Simulation summary

adsorbed CH$_3$NC(CH$_3$)NCH$_2$ on Al-terminated NiAl(100)
functional: detailed balance with unit sticking on RPBE//rev-vdW-DF2
remark: the same calculation in rev-vdW-DF2 missed its lab check on binding energies
log10 of the thermal desorption rate constant k$_{des}$ in s⁻¹ at 200 °C: -11.4
log10 of the thermal desorption rate constant k$_{des}$ in s⁻¹ at 300 °C: -6.0
log10 of the thermal desorption rate constant k$_{des}$ in s⁻¹ at 400 °C: -2.2

Rh(C2H4)2Cp adsorbed on Rh(100)
functional: detailed balance with unit sticking on optB88-vdW//rev-vdW-DF2
remark: the same calculation in rev-vdW-DF2 missed its lab check on binding energies; an adsorbate's ring lies on the surface, and has nearly left its metal; some starts fell apart, so it may be short-lived
log10 of the thermal desorption rate constant k$_{des}$ in s⁻¹ at 200 °C: -17.3
log10 of the thermal desorption rate constant k$_{des}$ in s⁻¹ at 300 °C: -11.2
log10 of the thermal desorption rate constant k$_{des}$ in s⁻¹ at 400 °C: -6.9

CpH adsorbed on Al/Cu-terminated η2-CuAl(001) (axes b < c < a)
functional: detailed balance with unit sticking on rev-vdW-DF2
remark: this method missed its lab check on binding energies
log10 of the thermal desorption rate constant k$_{des}$ in s⁻¹ at 200 °C: 1.1
log10 of the thermal desorption rate constant k$_{des}$ in s⁻¹ at 300 °C: 4.0
log10 of the thermal desorption rate constant k$_{des}$ in s⁻¹ at 400 °C: 6.1

Al(C$_2$H$_5$)$_3$ at Al-terminated ZrAl$_3$(110) (D0₂₃ phase)
functional: detailed balance with unit sticking on rev-vdW-DF2
remark: this method missed its lab check on binding energies; some starts fell apart, so it may be short-lived
log10 of the thermal desorption rate constant k$_{des}$ in s⁻¹ at 200 °C: 4.8
log10 of the thermal desorption rate constant k$_{des}$ in s⁻¹ at 300 °C: 7.2
log10 of the thermal desorption rate constant k$_{des}$ in s⁻¹ at 400 °C: 8.9

Al(C2H5)Cl2 adsorbed on Al/Ru-terminated RuAl(110)
functional: detailed balance with unit sticking on rev-vdW-DF2
remark: this method missed its lab check on binding energies
log10 of the thermal desorption rate constant k$_{des}$ in s⁻¹ at 200 °C: -6.6
log10 of the thermal desorption rate constant k$_{des}$ in s⁻¹ at 300 °C: -2.3
log10 of the thermal desorption rate constant k$_{des}$ in s⁻¹ at 400 °C: 0.6

CH$_4$ on the Sc/Si-terminated ScSi(010) surface (c < a < b setting)
functional: detailed balance with unit sticking on r²SCAN+rVV10//rev-vdW-DF2
remark: the same calculation in rev-vdW-DF2 missed its lab check on binding energies
log10 of the thermal desorption rate constant k$_{des}$ in s⁻¹ at 200 °C: 10.8
log10 of the thermal desorption rate constant k$_{des}$ in s⁻¹ at 300 °C: 11.1
log10 of the thermal desorption rate constant k$_{des}$ in s⁻¹ at 400 °C: 11.4

CH$_3$CH(CH$_3$)NCHCHNC(CH$_2$)CH$_3$* on NiSi(010) (Ni/Si termination, cell with b < a < c)
functional: detailed balance with unit sticking on r²SCAN+rVV10//rev-vdW-DF2
remark: the same calculation in rev-vdW-DF2 missed its lab check on binding energies
log10 of the thermal desorption rate constant k$_{des}$ in s⁻¹ at 200 °C: -28.4
log10 of the thermal desorption rate constant k$_{des}$ in s⁻¹ at 300 °C: -19.7
log10 of the thermal desorption rate constant k$_{des}$ in s⁻¹ at 400 °C: -13.7

Al(C$_2$H$_5$)$_2$Cl adsorbed on the Al/Co-terminated CoAl(110) surface
functional: detailed balance with unit sticking on rev-vdW-DF2
remark: this method missed its lab check on binding energies
log10 of the thermal desorption rate constant k$_{des}$ in s⁻¹ at 200 °C: -0.8
log10 of the thermal desorption rate constant k$_{des}$ in s⁻¹ at 300 °C: 2.4

AlH2I adsorbed on Al-terminated Ni2Al3(10-11)
functional: detailed balance with unit sticking on rev-vdW-DF2
remark: this method missed its lab check on binding energies
log10 of the thermal desorption rate constant k$_{des}$ in s⁻¹ at 200 °C: -9.2
log10 of the thermal desorption rate constant k$_{des}$ in s⁻¹ at 300 °C: -4.7
log10 of the thermal desorption rate constant k$_{des}$ in s⁻¹ at 400 °C: -1.5

adsorbed SiFI3 on Co/Si-terminated CoSi2(110)
functional: detailed balance with unit sticking on r²SCAN+rVV10//rev-vdW-DF2
remark: the same calculation in rev-vdW-DF2 missed its lab check on binding energies
log10 of the thermal desorption rate constant k$_{des}$ in s⁻¹ at 200 °C: 5.7
log10 of the thermal desorption rate constant k$_{des}$ in s⁻¹ at 300 °C: 7.7
log10 of the thermal desorption rate constant k$_{des}$ in s⁻¹ at 400 °C: 9.0

HN(CH$_3$)$_2$ on θ-CuAl$_2$(101), Al/Cu termination
functional: detailed balance with unit sticking on RPBE//rev-vdW-DF2
remark: the same calculation in rev-vdW-DF2 missed its lab check on binding energies
log10 of the thermal desorption rate constant k$_{des}$ in s⁻¹ at 200 °C: 12.7
log10 of the thermal desorption rate constant k$_{des}$ in s⁻¹ at 300 °C: 13.3
log10 of the thermal desorption rate constant k$_{des}$ in s⁻¹ at 400 °C: 13.7

CH$_3$CHCH$_2$ on Pt(111)
functional: detailed balance with unit sticking on optB88-vdW//rev-vdW-DF2
remark: the same calculation in rev-vdW-DF2 missed its lab check on binding energies
log10 of the thermal desorption rate constant k$_{des}$ in s⁻¹ at 200 °C: 2.6
log10 of the thermal desorption rate constant k$_{des}$ in s⁻¹ at 300 °C: 5.2
log10 of the thermal desorption rate constant k$_{des}$ in s⁻¹ at 400 °C: 7.0

(CH$_3$)$_3$CNH$_2$ adsorbed on the Hf/N-terminated HfN(100) surface
functional: detailed balance with unit sticking on r²SCAN+rVV10//rev-vdW-DF2
remark: the same calculation in rev-vdW-DF2 missed its lab check on binding energies
log10 of the thermal desorption rate constant k$_{des}$ in s⁻¹ at 200 °C: 2.3
log10 of the thermal desorption rate constant k$_{des}$ in s⁻¹ at 300 °C: 4.8
log10 of the thermal desorption rate constant k$_{des}$ in s⁻¹ at 400 °C: 6.5

Ru(dmpd)2 adsorbed on Ru(0001), dmpd: 2,4-dimethylpentadienyl
functional: detailed balance with unit sticking on optB88-vdW//rev-vdW-DF2
remark: the same calculation in rev-vdW-DF2 missed its lab check on binding energies
log10 of the thermal desorption rate constant k$_{des}$ in s⁻¹ at 200 °C: 1.8
log10 of the thermal desorption rate constant k$_{des}$ in s⁻¹ at 300 °C: 4.5
log10 of the thermal desorption rate constant k$_{des}$ in s⁻¹ at 400 °C: 6.4

SiBr$_2$–MoSi$_2$(110) adsorption system (tetragonal substrate, molybdenum/silicon surface termination)
functional: detailed balance with unit sticking on rev-vdW-DF2
remark: this method missed its lab check on binding energies; some starts fell apart, so it may be short-lived
log10 of the thermal desorption rate constant k$_{des}$ in s⁻¹ at 200 °C: -14.6
log10 of the thermal desorption rate constant k$_{des}$ in s⁻¹ at 300 °C: -9.1
log10 of the thermal desorption rate constant k$_{des}$ in s⁻¹ at 400 °C: -5.3

Ti(C$_6$H$_6$)$_2$ adsorbed on the Si/Ti-terminated Ti$_5$Si$_3$(0001) surface
functional: detailed balance with unit sticking on r²SCAN+rVV10//rev-vdW-DF2
remark: the same calculation in rev-vdW-DF2 missed its lab check on binding energies; run without spin, with rev-vdW-DF2's change with spin added
log10 of the thermal desorption rate constant k$_{des}$ in s⁻¹ at 200 °C: -9.8
log10 of the thermal desorption rate constant k$_{des}$ in s⁻¹ at 300 °C: -4.8
log10 of the thermal desorption rate constant k$_{des}$ in s⁻¹ at 400 °C: -1.3